| Formula | Symmetry | Case | Method | Remark | Result |
|---|---|---|---|---|---|
| a-SiO$_2$-coated a-InGaZnO$_4$ | - | O atom (bonded to 1 H at 0.96 Å, 2 Zn at 2.07 to 2.16 Å and 1 In at 2.32 Å; bonded to the added H; 2.7 Å into the amorphous InGaZnO4 from the interface) at an O vacancy with added H (charge +3; 3.0 Å into the amorphous InGaZnO4 from the interface) in a stack | HSE06 hybrid DFT | one small model of the interface; includes a wider rearrangement of the stack; an unsure alignment; atoms move off their sites; the passivant doesn't stay bonded at the defect | intrinsic-atomic-orbital (IAO) charge of O (ground state) -0.95 e |
| wurtzite AlN | - | P$_{\mathrm{Al}}$ center, total magnetization (μB): 1 for q = -3, 0 for q = -4 | HISS | one charge is never the lowest (negative U); an unsure charge correction; such values missed their lab check | vertical photoionization energy (electron release from charge -4) 1.55 eV; vertical emission energy if radiative (hole capture at charge -4) 5.07 eV |
| shorted capacitor of tetragonal (P42/nmc) ZrO2 (100) between O-ended RuO2(100) electrodes | - | 8 cation planes thick, clamped to the polar phase's lattice, pseudocubic indices, fourfold axis in the plane along the polar phase's long axis, rutile RuO2 strained to fit the film, single domain | RPBE on r2SCAN+rVV10 geometries | not checked against measurements; an electrode reconstructed; an interface reacted; sensitive to spin | out-of-plane electric field in the film (magnitude) 0.1 MV/cm |
| cubic NTi | #225 | vanadium in an interstitial position | RPBE on r2SCAN geometries | not checked against measurements | solution energy (against bulk V) 7.60 eV |
| clean ($\bar{1}$11)-oriented monoclinic ZrO$_2$ surface | - | surface O atom (bonded to 3 Zr, and to Zr of the adsorbate; 0.4 Å below the adsorbate-free surface's top heavy atom) beside intact adsorbed Zr(NEtMe)4, coverage = 0.75/nm2 | PBEsol ΔSCF on r2SCAN+rVV10 geometries | its lab check passed, but had no case like this | core-level O 1s binding energy (from the vacuum level of the adsorbate-free surface, calibrated to one measured line) 535.08 eV; core-level O 1s binding-energy shift (relative to the substrate's own line) -0.26 eV |
| amorphous InGaZnO_x (In/Ga/Zn molar ratio 1/3/2) | - | O atom (bonded to 1 Ga and 2 Zn; 3.50 Å from the defect) at an O vacancy (charge 0; the missing O was bonded to 2 Ga and 1 Zn; nearest metals Ga at 1.5 Å, Ga at 1.6 Å, Zn at 1.9 Å, Ga at 3.5 Å and Zn at 3.5 Å) | r2SCAN meta-GGA | not checked against measurements; a learned potential made the glass; with the core hole its sign may differ | initial-state O 1s binding-energy shift (relative to its element's mean in the defect-free film) -0.39 eV; initial-state O 1s binding-energy shift (relative to the same atom without the defect) -0.01 eV |
| gaseous MoO2FCl | - | name: chlorofluorodioxomolybdenum | binary-encounter-Bethe (BEB) theory on G0W0 levels//ωB97X-D3(BJ) | not checked against measurements | electron-impact ionization rate coefficient (Maxwellian electrons, kT = 2 eV) 8.5e-17 m³/s; electron-impact ionization rate coefficient (Maxwellian electrons, kT = 3 eV) 1.1e-15 m³/s; electron-impact ionization rate coefficient (Maxwellian electrons, kT = 5 eV) 9.4e-15 m³/s; electron-impact ionization rate coefficient (Maxwellian electrons, kT = 10 eV) 6e-14 m³/s |
| alpha-Al$_2$O$_3$ | #167 | Hf$_{\mathrm{Al}}$–O$_{\mathrm{i}}$ center, charge 0, spin 1/2, about C1 symmetry, nucleus: Al with 6 O at 1.84 to 2.00 Å, 1.84 Å from the atom with the most spin | r2SCAN on HSE06 geometries | this charge is never the stable one; the isotropic part lacks core polarization | isotropic ²⁷Al hyperfine coupling a -13.7 MHz; axial ²⁷Al hyperfine coupling b (A∥ = a + 2b) 0.91 MHz |
| 3C-GaP | - | O$_{\mathrm{P}}$–Si$_{\mathrm{Ga}}$ center, charge -1, spin 1/2, about C1 symmetry, nucleus: Si with 1 O at 1.60 Å and 3 P at 2.26 to 2.36 Å, part of the defect, 3.74 Å from the atom with the most spin | HSE06 hybrid DFT | this charge is never the stable one; rough, as it's sensitive to the k-mesh; the isotropic part lacks core polarization | isotropic ²⁹Si hyperfine coupling a -4.26 MHz; axial ²⁹Si hyperfine coupling b (A∥ = a + 2b) -0.20 MHz |
| H$_3$PO$_4$-mediated Mo–O bond scission in the MoO$_3$ model cluster MoO$_2$(OH)-OMoO$_2$OH in water | - | etchant at 1 mol/L, no additional explicit waters, path with prior binding of the new group to the metal | ωB97M-V/C-PCM//B3LYP-D4 | this method missed its lab check; the change with temperature is unreliable; the metal has fewer neighbors than in many solids, so may react far more easily than its film; the metal may hold too few waters; ωB97M-V's barriers on metals are below measured ones; forms with a further bridge, which can be much lower, were left out | log10 of the Eyring rate per bond in s⁻¹ (80 °C, 1 mol/L of etchant) 6.3; log10 of the Eyring rate per bond in s⁻¹ (160 °C, 1 mol/L of etchant) 6.3 |
| near-interface S vacancy complexed with 2 F atoms at a-HfO$_2$/monolayer WS$_2$ | - | d = 1.5 Å from interface 1 into ML WS$_2$ | TASK | one site in one model; includes a wider rearrangement of the stack; the same calculation in HSE06 missed its lab check | transition level above valence band of monolayer WS2 (0/-1) 1.41 eV |
| Co | Fm-3m | A step (close-packed, with a square microfacet) on the (111) surface, unreconstructed, one layer high, from the vicinal (112) surface with terraces 5.7 Å wide | DFT (PBEsol) | - | lowering of the step energy by relaxation (per period) 28 meV; number of missing neighbours per period (within 2.94 Å, beyond the terraces') 2; step period 2.45 Å; step height 2.00 Å |
| non-crystalline In-Ga oxide of metal composition In:Ga = 1:2 | - | Ga atom (bonded to 5 O; to 4 O without the defect; 2.15 Å from the defect) at an O vacancy (charge +2; the missing O was bonded to 1 In and 2 Ga; nearest metals Ga at 2.1 Å, Ga at 2.4 Å, Ga at 2.8 Å, In at 3.2 Å and Ga at 3.4 Å) | LAK on r2SCAN geometries | such values missed their lab check; a learned potential made the glass; includes a lasting rearrangement of the glass | quadrupole coupling C_Q of ⁷¹Ga 25.0 MHz |
| single C atom inserted into amorphous W$_{64}$B$_{20}$N$_{16}$ | - | in one cell, at the highest saddle of the easiest endless path, with nearby atoms B 1.57, B 1.66, W 2.07, W 2.09, W 2.18 Å away, without zero-point energy | RPBE on rescaled r2SCAN geometries | not checked against measurements; a cell of the glass isn't fully settled; the settled glass's own saddles weren't calculated, which makes the barrier unsure; an unconverged hop may be higher; for H in metallic glasses such barriers are mostly above the measured ones; a learned potential made the glass | activation energy of permeation (per atom, from diamond) 2.03 eV; activation energy of diffusion 2.26 eV |
| non-crystalline In-Zn oxide of metal composition In:Zn = 1:2 | - | O atom (bonded to 2 In and 2 Zn; 3.15 Å from the defect) at an O vacancy holding one H (charge +1; as H on metal; the missing O was bonded to 4 Zn; nearest metals Zn at 1.9 Å, Zn at 1.9 Å, Zn at 2.0 Å, Zn at 2.5 Å and Zn at 3.5 Å) | LAK on r2SCAN geometries | such values missed their lab check; a learned potential made the glass | quadrupole coupling C_Q of ¹⁷O -2.17 MHz |
| the reaction CF2C(O)CHC(CF3)O* → CF3C(O)CHC(CF)O* + F* on Al/Cu-terminated θ-CuAl2(101) | - | - | harmonic transition-state theory on rev-vdW-DF2 | this method missed its lab check on barriers; the saddle has no imaginary mode on a rigid slab | log10 of the forward rate constant in s⁻¹ (200 °C) 9.6; log10 of the forward rate constant in s⁻¹ (300 °C) 10.0; log10 of the forward rate constant in s⁻¹ (400 °C) 10.2; log10 of the backward rate constant in s⁻¹ (300 °C, per site at unit coverages) -10.1 |
| wz-AlN:In,Y with 4.17% In and 4.17% Y as percentages of all cation sites | - | zero stress, single Al$_{44}$In$_2$Y$_2$N$_{48}$ SQS, lowest-energy unconstrained switching path found, 48 f.u. reversed | DFT (PBEsol) | not checked against measurements | switching barrier 80.0 meV per formula unit |
| InAlP$_2$(P-4m2):C_P 6.25%, 1.4×10²¹ cm⁻³ | - | ordered alloy, periodically repeated neutral dopants, lattice constants fixed at the undoped r2SCAN values, no SOC | TASK on r2SCAN geometries | the same calculation in HSE06 missed its lab check; the band edge that is followed isn't the host's outermost in this method | calculated change in the band gap on doping (between the host-like band edges) -0.034 eV |
| h-BN | - | Al$_{\mathrm{B}}$–B$_{\mathrm{N}}$ center, at the measured lattice, charge +1, spin 1/2, about Cs symmetry, nucleus: B with 2 N at 1.40 to 1.46 Å and 1 B at 1.60 Å, 1.6 Å from the atom with the most spin, mean of 2 alike | r2SCAN on HSE06 geometries | in a test radical the isotropic part was over 25% off the all-electron value | isotropic ¹¹B hyperfine coupling a -22.4 MHz; axial ¹¹B hyperfine coupling b (A∥ = a + 2b) 2.18 MHz |
| gas-phase dissociative ionization e⁻ + Sc(NH2)(OEt)2 → Sc(OEt)2 + NH2⁺ + 2 e⁻ | - | - | r2SCAN-D4//ωB97X-D3(BJ) | not checked against measurements | thermochemical threshold energy at 0 K 15.14 eV |
| zero-bias junction of w-ZnO(0001) with N-terminated ZrN(111) on both sides | - | sharp-interface monodomain model, 8 cation planes, ZrN (NaCl prototype, Fm-3m) strained to the film's in-plane cell | r2SCAN+rVV10 | not checked against measurements | out-of-plane strain in the film's middle (relative to the bulk at the same in-plane lattice) -0.5 %; mean out-of-plane polar cation-anion offset in the bulk 0.63 Å |
| a-InGaZnO$_4$ (cooling rate 3 K/ps) | - | O atom (bonded to 1 In and 2 Ga at 1.87 to 2.21 Å), no defects, quench #6 | HSE06 on r2SCAN geometries | such values missed their lab check; a learned potential made the glass | quadrupole coupling C_Q of ¹⁷O 2.95 MHz |
| clean ($\bar{1}$11)-oriented monoclinic HfO$_2$ surface | - | Cl atom (bonded to Si, and to Hf of the surface; Cl-Si 2.15 Å, Cl-surface Hf 2.83 Å) of intact adsorbed Si2Cl6, coverage = 0.76/nm2 | r2SCAN ΔSCF on r2SCAN+rVV10 geometries | not checked against measurements; at best metastable, as a reacted form is lower | core-level Cl 2p3/2 binding-energy shift (relative to Cl bonded to Si in gaseous Si2Cl6) -1.35 eV; initial-state part of the Cl 2p3/2 shift (relative to Cl bonded to Si in gaseous Si2Cl6) 0.05 eV; final-state (screening) part of the Cl 2p3/2 shift (relative to Cl bonded to Si in gaseous Si2Cl6) -1.40 eV |
| tetragonal O$_2$Sn | #136 | rutile structure, shear on the (110) plane in the [001] direction, remaining stresses relaxed to zero | r2SCAN meta-GGA | - | strain normal to the plane (at 21% shear strain) 2.0 %; strain normal to the plane (at 24.5% shear strain) 2.8 %; strain normal to the plane (at 28% shear strain) 3.8 %; strain normal to the plane (at 31.5% shear strain) 5.0 % |
| amorphous InGaZnO_x (In/Ga/Zn molar ratio 3/1/1) | - | O atom (bonded to 1 In, 1 Ga and 2 Zn; 2.59 Å from the defect) at interstitial H (charge +1; as a hydroxyl; nearest metals Zn at 2.2 Å, In at 2.4 Å, In at 2.6 Å, Ga at 2.6 Å and In at 2.9 Å) | LAK on r2SCAN geometries | such values missed their lab check; a learned potential made the glass | quadrupole coupling C_Q of ¹⁷O -1.66 MHz |
| non-crystalline In-Zn oxide of metal composition In:Zn = 2:1 | - | O atom (bonded to 2 In and 1 Zn; to 2 In and 2 Zn without the defect; 2.95 Å from the defect) at an O vacancy holding two H (charge +2; as one H on metal and a hydroxyl; the missing O was bonded to 3 In and 1 Zn; nearest metals In at 2.1 Å, In at 2.1 Å, In at 2.6 Å, Zn at 2.9 Å and In at 3.2 Å) | LAK on r2SCAN geometries | such values missed their lab check; a learned potential made the glass | quadrupole coupling C_Q of ¹⁷O 5.31 MHz |
| anatase TiO$_2$(001) hydroxylated to 4.7 terminal OH groups/nm² | - | C atom (in C3H6O; bonded to 3 H and C; one of 2 alike) of reacted acetone (turned into C3H7O2 (with OH from the slab, on Ti)), coverage = 0.78/nm2 | r2SCAN ΔSCF on r2SCAN+rVV10 geometries | not checked against measurements; the real surface's full reconstruction is left out; other products may be lower | core-level C 1s binding-energy shift (relative to C bonded to 3 H and C in gaseous acetone) -1.00 eV; initial-state part of the C 1s shift (relative to C bonded to 3 H and C in gaseous acetone) 0.25 eV; final-state (screening) part of the C 1s shift (relative to C bonded to 3 H and C in gaseous acetone) -1.25 eV |
| the gas-phase protolysis TaF5 + PH3 → Ta(PH2)F4 + HF | - | - | PW6B95-D3(BJ)//ωB97X-D3(BJ) | the same calculation in ωB97M-V missed its lab check on transition metals' reaction enthalpies | reaction enthalpy at 298 K 126.0 kJ/mol |
| diffusion of Si along the fcc Rh Σ5 (310)[001] symmetric tilt GB | - | - | r2SCAN meta-GGA | this method missed its lab check | migration barrier of the pair of substitutional Si and a vacancy on Rh sites (along [001]) 0.84 eV; migration barrier of the pair of substitutional Si and a vacancy on Rh sites (along [1-30]) 0.95 eV |
| an extra Ar atom in amorphous Ti35Al15N50 | - | mean over cells, most stable site half filled in equilibrium with ideal Ar gas | PBEsol on rescaled r2SCAN geometries | not checked against measurements; a site's energy may be too low, if the glass itself settled; a cell of the glass isn't fully settled; a most stable site has a host atom moved to another place, and a lower one may have been missed; the glass itself settled at a site, which makes this unsure; a learned potential made the glass | log10 of the gas pressure in bar (25 °C) 41.1; log10 of the gas pressure in bar (100 °C) 34.2; log10 of the gas pressure in bar (400 °C) 21.9 |
| non-crystalline Ga-Zn oxide of metal composition Ga:Zn = 2:1 | - | Ga atom (bonded to 4 O at 1.81 to 1.88 Å) (the lower in coupling of 2 such), no defects, quench #5 | r2SCAN meta-GGA | such values missed their lab check; a learned potential made the glass | quadrupole coupling C_Q of ⁷¹Ga 10.3 MHz; field-gradient asymmetry η 0.60 |
| the reaction Ta(CH3)3Cl2* + H* → Ta(CH3)2Cl2* + CH4* on Al-terminated Al3Ta(110) precovered with 17.2 H per nm² | - | 1.4 nm² cell | rev-vdW-DF2 | the barrier may be too high, as the path starts above the reactants' lowest state; the surface itself rearranges; the layer rearranges into a higher form than its reference, and a lower one may exist; the search may have missed a lower arrangement of the layer; may include a further rebuilding of the surface | Ta-C distance in the transition state (breaking bond) 2.31 Å; C-H distance in the transition state (forming bond) 1.43 Å; magnitude of the transition state's imaginary frequency (rigid slab) 1092 cm-1; net Bader charge on the adsorbate in the transition state -0.14 e; zero-point correction to the forward barrier -0.03 eV |